Formula  Case  Method  Remark  Result
transition state of the gas-phase oxidative addition Rh(Me-amd)(CO)2 + NH3 → RhH(Me-amd)(NH2)(CO)2  singlet path; Me-amd: N,N'-dimethylacetamidinate  ωB97X-D3(BJ)  -  N-H distance (breaking bond) 1.54 Å; Mayer bond order of the scissile nitrogen–hydrogen bond 0.25; length of the developing rhodium–nitrogen bond 2.05 Å; forming-bond Rh-N Mayer BO 0.69; length of the developing rhodium–hydrogen bond 1.56 Å; forming-bond Rh-H Mayer BO 0.69
gas-phase oxidative-addition TS for CuCl + NH3 → CuH(NH2)Cl  triplet channel  ωB97X-D3(BJ)  -  N-H distance (breaking bond) 1.40 Å; Mayer bond order of the scissile nitrogen–hydrogen bond 0.27; length of the developing copper–nitrogen bond 1.91 Å; forming-bond Cu-N Mayer BO 0.57; length of the developing copper–hydrogen bond 1.73 Å; forming-bond Cu-H Mayer BO 0.66
the gas-phase oxidative addition Rh(MeCp) + NH3 → RhH(MeCp)(NH2)  -  ωB97X-D3(BJ)  -  d(N–H) of the broken bond in the product 2.32 Å; Mayer bond order between the formerly bonded N and H atoms in the product 0.06; distance between the newly bonded Rh and N atoms in the product 1.88 Å; Mayer bond index for the Rh-N bond formed in the product 1.01; distance between the newly bonded Rh and H atoms in the product 1.57 Å; Mayer bond index for the Rh-H bond formed in the product 0.89
gas-phase oxidative addition Ru(cymene) + NH3 → RuH(cymene)(NH2)  cymene: p-cymene  ωB97X-D3(BJ)  -  R_N–H (reacting bond in reactant 2) 1.01 Å; Mayer bond order of the reacting N-H bond in the second reactant 1.00; q_Hirshfeld(N) in reactant 2 -0.33 e
homogeneous gas reaction in which CoCl2 oxidatively adds NH3 to afford CoH(NH2)Cl2  -  ωB97X-D3(BJ)  a species has a lower, rearranged form; a species is a high-lying doublet, not what would really form  d(N–H) of the broken bond in the product 1.99 Å; Mayer bond order between the formerly bonded N and H atoms in the product 0.15; distance between the newly bonded Co and N atoms in the product 1.71 Å; Mayer bond index for the Co-N bond formed in the product 1.24; distance between the newly bonded Co and H atoms in the product 1.42 Å; Mayer bond index for the Co-H bond formed in the product 0.79
gaseous NHF  name: fluorohydridonitrogen  ωB97X-D3(BJ)  -  N-H internuclear distance 1.034 Å; N-F internuclear distance 1.359 Å; angle F-N-H 101 deg
pre-reactive complex for the oxidative addition reaction Ru(CO)4 + NH3 → RuH(NH2)(CO)4 in the gas phase  total electron spin 0  ωB97X-D3(BJ)  -  r(N–H) of the scissile bond 1.01 Å; Mayer bond index of the N-H bond that the reaction cleaves 0.97; distance between the Ru and N atoms that become bonded in the reaction 2.21 Å; Mayer bond index of the Ru-N bond that the reaction creates 0.37; distance between the Ru and H atoms that become bonded in the reaction 2.75 Å; Mayer bond index of the Ru-H bond that the reaction creates 0.00
gas-phase oxidative addition Ru(PhEt) + NH3 → RuH(PhEt)(NH2)  PhEt: ethylbenzene  ωB97X-D3(BJ)  -  d(N–H) of the broken bond in the product 2.37 Å; Mayer bond order between the formerly bonded N and H atoms in the product 0.06; distance between the newly bonded Ru and N atoms in the product 1.90 Å; Mayer bond index for the Ru-N bond formed in the product 1.04; distance between the newly bonded Ru and H atoms in the product 1.62 Å; Mayer bond index for the Ru-H bond formed in the product 0.89
homogeneous gas reaction in which IrH(CO)3 oxidatively adds NH3 to afford IrH2(NH2)(CO)3  -  ωB97X-D3(BJ)  -  d(N–H) of the broken bond in the product 2.59 Å; Mayer bond order between the formerly bonded N and H atoms in the product 0.03; distance between the newly bonded Ir and N atoms in the product 2.09 Å; Mayer bond index for the Ir-N bond formed in the product 0.78; distance between the newly bonded Ir and H atoms in the product 1.61 Å; Mayer bond index for the Ir-H bond formed in the product 0.82
transition state of the gas-phase oxidative addition Rh(EtCp) + NH3 → RhH(EtCp)(NH2)  singlet pathway  ωB97X-D3(BJ)  -  N-H distance (breaking bond) 1.38 Å; Mayer bond order of the scissile nitrogen–hydrogen bond 0.46; length of the developing rhodium–nitrogen bond 2.03 Å; forming-bond Rh-N Mayer BO 0.51; length of the developing rhodium–hydrogen bond 1.61 Å; forming-bond Rh-H Mayer BO 0.53
transition state of the gas-phase oxidative addition Ru(cymene) + NH3 → RuH(cymene)(NH2)  triplet path; cymene: p-cymene  ωB97X-D3(BJ)  -  N-H distance (breaking bond) 1.48 Å; Mayer bond order of the scissile nitrogen–hydrogen bond 0.42; length of the developing ruthenium–nitrogen bond 2.04 Å; forming-bond Ru-N Mayer BO 0.59; length of the developing ruthenium–hydrogen bond 1.67 Å; forming-bond Ru-H Mayer BO 0.56
the reactant complex of the gas-phase oxidative addition Ir(C2H4)Cp + NH3 → IrH(C2H4)(NH2)Cp  singlet  ωB97X-D3(BJ)  -  r(N–H) of the scissile bond 1.02 Å; Mayer bond index of the N-H bond that the reaction cleaves 0.96; distance between the Ir and N atoms that become bonded in the reaction 2.14 Å; Mayer bond index of the Ir-N bond that the reaction creates 0.49; distance between the Ir and H atoms that become bonded in the reaction 2.67 Å; Mayer bond index of the Ir-H bond that the reaction creates 0.00
gas-phase oxidative addition NbCp(CO)3 + NH3 → NbH(NH2)Cp(CO)3  -  ωB97X-D3(BJ)  -  d(N–H) of the broken bond in the product 2.62 Å; Mayer bond order between the formerly bonded N and H atoms in the product 0.00; distance between the newly bonded Nb and N atoms in the product 2.13 Å; Mayer bond index for the Nb-N bond formed in the product 0.96; distance between the newly bonded Nb and H atoms in the product 1.80 Å; Mayer bond index for the Nb-H bond formed in the product 0.77
gas-phase oxidative addition CoCp(CO) + NH3 → CoH(NH2)Cp(CO)  -  ωB97X-D3(BJ)  -  d(N–H) of the broken bond in the product 2.33 Å; Mayer bond order between the formerly bonded N and H atoms in the product 0.03; distance between the newly bonded Co and N atoms in the product 1.91 Å; Mayer bond index for the Co-N bond formed in the product 0.95; distance between the newly bonded Co and H atoms in the product 1.45 Å; Mayer bond index for the Co-H bond formed in the product 0.81
gas-phase oxidative-addition TS for Ir(CH2CHCH2)(CO)2 + NH3 → IrH(CH2CHCH2)(NH2)(CO)2  singlet pathway  ωB97X-D3(BJ)  -  N-H distance (breaking bond) 1.48 Å; Mayer bond order of the scissile nitrogen–hydrogen bond 0.39; length of the developing iridium–nitrogen bond 2.15 Å; forming-bond Ir-N Mayer BO 0.50; length of the developing iridium–hydrogen bond 1.64 Å; forming-bond Ir-H Mayer BO 0.59
the transition state of the gas-phase oxidative addition Ru(C6H6) + NH3 → RuH(C6H6)(NH2)  singlet path  ωB97X-D3(BJ)  -  N-H distance (breaking bond) 1.36 Å; Mayer bond order of the scissile nitrogen–hydrogen bond 0.46; length of the developing ruthenium–nitrogen bond 2.03 Å; forming-bond Ru-N Mayer BO 0.49; length of the developing ruthenium–hydrogen bond 1.65 Å; forming-bond Ru-H Mayer BO 0.55
the gas-phase oxidative addition Rh(EtCp) + NH3 → RhH(EtCp)(NH2)  -  ωB97X-D3(BJ)  -  d(N–H) of the broken bond in the product 2.32 Å; Mayer bond order between the formerly bonded N and H atoms in the product 0.06; distance between the newly bonded Rh and N atoms in the product 1.88 Å; Mayer bond index for the Rh-N bond formed in the product 1.01; distance between the newly bonded Rh and H atoms in the product 1.57 Å; Mayer bond index for the Rh-H bond formed in the product 0.89
the reactant complex of the gas-phase oxidative addition Rh(C2H4)(acac) + NH3 → RhH(C2H4)(acac)(NH2)  singlet; acac: acetylacetonate  ωB97X-D3(BJ)  -  r(N–H) of the scissile bond 1.02 Å; Mayer bond index of the N-H bond that the reaction cleaves 0.96; distance between the Rh and N atoms that become bonded in the reaction 2.08 Å; Mayer bond index of the Rh-N bond that the reaction creates 0.49; distance between the Rh and H atoms that become bonded in the reaction 2.55 Å; Mayer bond index of the Rh-H bond that the reaction creates 0.00
homogeneous gas reaction in which Rh(CH2CHCH2)(CO)2 oxidatively adds NH3 to afford RhH(CH2CHCH2)(NH2)(CO)2  -  ωB97X-D3(BJ)  a species has a lower, rearranged form  d(N–H) of the broken bond in the product 2.49 Å; Mayer bond order between the formerly bonded N and H atoms in the product 0.05; distance between the newly bonded Rh and N atoms in the product 2.07 Å; Mayer bond index for the Rh-N bond formed in the product 0.82; distance between the newly bonded Rh and H atoms in the product 1.56 Å; Mayer bond index for the Rh-H bond formed in the product 0.84
transition state of the gas-phase oxidative addition Pt(acac)2 + NH3 → PtH(acac)2(NH2)  singlet path; acac: acetylacetonate  ωB97X-D3(BJ)  -  N-H distance (breaking bond) 1.47 Å; Mayer bond order of the scissile nitrogen–hydrogen bond 0.27; length of the developing platinum–nitrogen bond 2.01 Å; forming-bond Pt-N Mayer BO 0.85; length of the developing platinum–hydrogen bond 1.58 Å; forming-bond Pt-H Mayer BO 0.70
transition state of the gas-phase oxidative addition Pt(CH3)2(cod) + NH3 → PtH(CH3)2(NH2)(cod)  singlet path; cod: 1,5-cyclooctadiene  ωB97X-D3(BJ)  -  N-H distance (breaking bond) 1.60 Å; Mayer bond order of the scissile nitrogen–hydrogen bond 0.31; length of the developing platinum–nitrogen bond 2.13 Å; forming-bond Pt-N Mayer BO 0.54; length of the developing platinum–hydrogen bond 1.57 Å; forming-bond Pt-H Mayer BO 0.70
gas-phase oxidative addition Rh(C2H4)Cp + NH3 → RhH(C2H4)(NH2)Cp  -  ωB97X-D3(BJ)  -  d(N–H) of the broken bond in the product 2.29 Å; Mayer bond order between the formerly bonded N and H atoms in the product 0.04; distance between the newly bonded Rh and N atoms in the product 2.04 Å; Mayer bond index for the Rh-N bond formed in the product 0.90; distance between the newly bonded Rh and H atoms in the product 1.53 Å; Mayer bond index for the Rh-H bond formed in the product 0.82
gaseous NHBr⁺  triplet, cation of: bromohydridonitrogen  ωB97X-D3(BJ)  a ground state's spin is unsure  N-H internuclear distance 1.031 Å; N-Br internuclear distance 1.670 Å; angle Br-N-H 135 deg
transition state of the gas-phase oxidative addition Ir(C2H4)Cp + NH3 → IrH(C2H4)(NH2)Cp  singlet pathway  ωB97X-D3(BJ)  -  N-H distance (breaking bond) 1.43 Å; Mayer bond order of the scissile nitrogen–hydrogen bond 0.27; length of the developing iridium–nitrogen bond 2.12 Å; forming-bond Ir-N Mayer BO 0.64; length of the developing iridium–hydrogen bond 1.61 Å; forming-bond Ir-H Mayer BO 0.64